compound & symmetry & system & theory & V/N [Å³/atom] \\
\hline
wurtzite MgSe & P63mc & +2.25% uniaxial strain along [1-100] & DFT (LDA) & 25.4 \\